Calculated properties

Ti2CN (space group I4_1/amd) by PBEsol → logarithmic average phonon frequency ω_log 45.1 meV, London penetration depth λL in the clean limit 42 nm, ξ_clean 857 nm, electron–phonon coupling constant times mean square phonon energy 1134 meV²
Bi6O4S5 (space group I4/mmm) by r2SCAN+rVV10 → conduction-band density of states effective mass 1.19 mₑ, m*e along the lightest axis 0.17 mₑ, energy separation to the next conduction band at the CBM 0.16 eV, hole density-of-states effective mass 5.25 mₑ, effective hole mass mh* along the direction of smallest mass 0.60 mₑ, splitting between the top two valence bands at the VBM 0.05 eV
SrCuBi (space group P6_3/mmc) by r2SCAN → ΔEf -0.64 eV atom⁻¹
MoPtAl (space group F-43m) by r2SCAN, for the best-conducting or the mean polarisation → Epl of the lowest plasmon mode (best-conducting or average polarization) 15.98 eV
GaAl6 (space group R-3m) by r2SCAN → total magnetic moment per atom 0.00 μB/atom
RbFeSe2 (space group C2/c) by r2SCANh → r2SCANh band gap 1.96 eV, Eg,dir − Eg (r2SCANh) 0.19 eV
PbInI3 (space group R-3) by BEEF-vdW → density 4.68 g/cm³
Ti4O5 (space group I4/m) by r2SCAN → current spin polarization (I_maj − I_min)/(I_maj + I_min) 0.0 %, minimum plasma frequency over all directions 3.03 eV, highest Drude plasma frequency along any direction 6.85 eV, resistivity × mean free path (ρλ) 11.2 10⁻¹⁶ Ω m², (ρλ)_min (best transport axis) 5.7 10⁻¹⁶ Ω m², worst-axis ρλ product 22.1 10⁻¹⁶ Ω m²
γ-PtBi2 by r2SCAN+rVV10 → highest Drude plasma frequency along any direction 3.99 eV, ωp,mid/ωp,min 1.0
Ti2GaH (space group I4/mcm) by r2SCAN+rVV10 → cell volume per atom 12.6 Å^3/atom
Zn2GeSe4 (space group I-42m) by a calculation of masses (PBEsol's bands fitted to HSE06's, with spin-orbit coupling) → assured electron density-of-states effective mass (HSE06) 0.24 mₑ
NaBeP (space group P4/nmm) by G₀W₀@r2SCAN → calculated direct QP gap (G₀W₀+SOC) 2.80 eV, calculated G0W0+SOC direct–fundamental gap difference 0.06 eV
Li3Ca2MgAs3 (space group R3m) by at 0 K, r2SCAN+rVV10 → max. clamped EO coefficient rij 3.49 pm/V, constant-strain EO figure of merit n³r in the most favorable direction 81.4 pm/V, max. n³r^S/ε (ε parallel to the field) 3.70 pm/V
Li3Al2Ta3O12 (space group R3) by r2SCAN → total magnetic moment per atom 0.00 μB/atom
RbKSe3 (space group Cmc2_1) by r2SCAN+rVV10 → total (electronic + ionic) dielectric constant 7.8
TaPd2 (space group Immm) by PBEsol → bulk resistivity at room temperature 13.6 μΩ·cm
LiBH4 (space group P3m1) by PBE → ΔEf -0.29 eV atom⁻¹; vs experimental value: LiBH4 (Pnma): formation enthalpy -194 kJ/mol
VW2B4 (space group Immm) by r2SCAN → ΔEf -0.52 eV atom⁻¹
W2O3(BO3)2 (space group Pc) by at 0 K, r2SCAN → max. clamped EO coefficient rij 16.65 pm/V, largest product of refractive index cubed and clamped Pockels coefficient 96.6 pm/V, best-direction ratio of clamped n³r to the dielectric constant along the field 14.72 pm/V
Ba2MgCdTe4 (space group Pmc2_1), temperature: 300, bands: hse06, carriers: electrons, doping: 19 by AMSET (r2SCAN's bands fitted to HSE06's, with spin-orbit coupling) → S (AMSET, ne = 10¹⁹ cm⁻³, T = 300 K) -168 μV K⁻¹
SnGeSe2 (space group P4/mmm) by r2SCAN+rVV10 → total magnetic moment per atom 0.00 μB/atom
KCaBr3 (space group Cmcm) by r2SCAN+rVV10 → frequency of the lowest-lying optic mode at the zone centre 43 cm^-1, highest zone-centre phonon wavenumber with the longitudinal-optical (LO) correction 254 cm^-1, average polar-mode frequency ⟨ω⟩ 95 cm^-1
CaCd3 (space group Pm-3m) by PBEsol → bulk resistivity at room temperature 15.9 μΩ·cm
Sn2SiF8 (space group C2) by HSE06 → calculated energy gap 5.85 eV